Calculated properties

compound & symmetry & case & functional & result \\
\hline
beta-Al2TiO5 & Cmcm & Ge on Ti's site & the study of a defect (r2SCAN, against HSE06's band edges, with one trapped carrier's self-interaction removed) & E$_{form}$ (mid-gap Fermi level, growth conditions favoring the defect) 0.32 eV; formation energy of the defect on its preferred site (Fermi level at midgap, most favourable chemical potentials) 0.32 eV \\
SiSeS & P21/c & interstitial P & the study of a defect (r2SCAN+rVV10, against HSE06's band edges) & E$_{form}$ (mid-gap Fermi level, growth conditions favoring the defect) 1.85 eV; ΔE$_{f}$ of the interstitial (E$_{F}$ at mid-gap, μ of the pure element) 1.85 eV \\
ZnCd$_{2}$Te$_{3}$ & #9 & indium-for-cadmium substitution & the study of a defect (r2SCAN+rVV10, against HSE06's band edges, with one trapped carrier's self-interaction removed) & E$_{form}$ (mid-gap Fermi level, growth conditions favoring the defect) 0.14 eV \\
MgB$_{9}$N & #166 & iron interstitial defect & the study of a defect (r2SCAN, against HSE06's band edges) & E$_{form}$ (mid-gap Fermi level, growth conditions favoring the defect) 4.38 eV; ΔE$_{f}$ of the interstitial (E$_{F}$ at mid-gap, μ of the pure element) 4.10 eV \\